DFT results

Calculations on MgPtPd2 (P4/mmm) (+2% biaxial strain in the (001) plane, other dimensions held) with HSE12s (remark: without LO-TO splitting) yield a highest phonon wavenumber at q = 0 (without LO–TO splitting) of 233 cm⁻¹.

With r²SCAN, we obtain for PtAg (P-3m1) a density of 15.66 g/cm3, a mean nearest-neighbor separation of 2.788 Å, a unit cell dimension a of 2.788 Å, a c lattice constant of 9.544 Å and a mean Pt-site bond distance (CN = 12) of 2.828 Å.

Calculations on monoclinic Mo₃TaTi₂ (P2/m, no. 10) with SevenNet-0 (machine-learned potential) (remark: without LO-TO splitting) yield a highest phonon wavenumber at q = 0 (without LO–TO splitting) of 218 cm⁻¹.

With PET-OMAD-S (machine-learned potential), we obtain for trigonal CdMgSTe (P3m1, no. 156) a cell volume per atom of 28.4 Å3/atom.

With HISS, we obtain for tetragonal Pb₂ZnCaAs₄ (I4̄, no. 82) a calculated smallest valence-to-conduction band gap at the same k-point of 0.379 eV.

With r²SCAN, we obtain for monoclinic In₄AuAgNi₂Cu₂ (Cm, no. 8) a longitudinal wave speed cL in a polycrystal of 4.050 km/s, a transverse acoustic velocity vT in polycrystalline form of 1.996 km/s and a Debye temperature from elastic wave velocities of 257.5 K.

Calculations on CaCoPH (R-3m) with SevenNet-l3i5 (machine-learned potential) (remark: without LO-TO splitting) yield a highest phonon wavenumber at q = 0 (without LO–TO splitting) of 1761 cm⁻¹.

Calculations on orthorhombic Pt₃Si₂ (Cmcm, no. 63) with PET-OMat-S (machine-learned potential) yield a Debye temperature from elastic wave velocities of 304.1 K.

With PET-OMat-S (machine-learned potential), we obtain for tetragonal ThHfCl₈ (I4̄m2, no. 119) (ε_biax = +0.5% in the (110) plane) a strain energy of 0.191 meV atom⁻¹ and a mean biaxial stress (tension positive) of 0.229 GPa.

Calculations on tetragonal Co₂LuGe₂ (I4/mmm, no. 139) (uniaxial strain ∥ [001]: -1.5%) with r²SCAN yield a DOS within ~0.2 eV of EF of 0.529 states/eV per atom, a strain energy of 2.072 meV atom⁻¹ and an applied uniaxial stress (σ > 0 for tension) of -2.594 GPa.

Calculations on YHfCu4Al2 (P-6m2) with r²SCAN yield a density of 7.443 g/cm3, a mean nearest-neighbor separation of 2.584 Å, a unit cell dimension a of 4.247 Å, a c lattice constant of 8.220 Å and a mean Y-site bond distance (CN = 8) of 2.853 Å.

With MACE-MPA-0 (machine-learned potential), we obtain for orthorhombic ZrAl₂O₅ (Cmcm, no. 63) (ε_biax = +1% in the (001) plane) a strain energy of 1.965 meV atom⁻¹ and a mean biaxial stress (tension positive) of 2.703 GPa.

With OFR2, we obtain for tetragonal Au₂Pt₄CdMg₅ (I4/mmm, no. 139) (pressure: 10 GPa) a cell volume per atom of 15.1 Å3/atom.

With HSE06, we obtain for trigonal Ag₂LiCsTe₂ (P3̄m1, no. 164) a cell volume per atom of 29.7 Å3/atom.

Calculations on GaAlPN (Pmm2) with r²SCAN yield a B0 of 127 GPa.

With r²SCAN, we obtain for monoclinic AuCs₄HCl₂ (P2/m, no. 10) (remark: without LO-TO splitting) a highest phonon wavenumber at q = 0 (without LO–TO splitting) of 419 cm⁻¹.

Calculations on rhombohedral AlGaP₂ (R3̄m, no. 166) (ε_biax = +1% in the (0001) plane) with LDA yield a cell volume per atom of 20.5 Å3/atom.

Calculations on tetragonal SrS₂ (strontium disulfide) (I4/mcm, no. 140) (pressure: 3 GPa) with PBEsol yield a frequency of the lowest Γ-point optical mode (negative values denote imaginary frequencies) of 40.66 cm⁻¹, an isotropic average of the lattice thermal conductivity tensor at 300 K of 5.693 W/m-K, a basal-plane (⊥ c) lattice thermal conductivity at T = 300 K of 5.660 W/m-K, a κph ∥ c at 300 K of 5.758 W/m-K and an isotopically pure lattice thermal conductivity κ_pure at 300 K, averaged over x, y and z of 5.727 W/m-K.

With PBEsol, we obtain for t-lanthanum niobate (uniaxial strain ∥ [001]: -3%) a static relative permittivity of 18.9. In the lab, unstrained LaNbO4 (C2/c) shows a static permittivity of 19.3 (microwave dielectric ceramic).

With PBEsol, we obtain for trigonal Al₆P₂AsSb₃ (P3m1, no. 156) (ε_biax = -1.5% in the (112̄0) plane) a cell volume per atom of 24.5 Å3/atom.

Calculations on La2PtNiB2N2 (P-4m2) with HISS+SOC yield a DOS within ~0.2 eV of EF of 0.264 states/eV per atom.

With MN15-L, we obtain for Mg2ZrN2 (P-3m1) (-1% uniaxial strain along [0001]) a DOS within ~0.2 eV of EF of 0.230 states/eV per atom.

With PBEsol, we obtain for orthorhombic Sr₃SSe₂ (Immm, no. 71) a cell volume per atom of 28.8 Å3/atom.

With r2SCAN+D3(BJ), we obtain for monoclinic GaSe (gallium selenide) (C2/m, no. 12) a unit cell dimension a of 16.62 Å, a b-axis length of 3.760 Å, a c lattice constant of 9.823 Å, a density of 4.996 g/cm3, a mean nearest-neighbor separation of 2.436 Å and a β angle of the conventional unit cell of 104.9 degrees. Measurements on GaSe (phase not stated) find a density of 5.03 g/cm³ (298 K).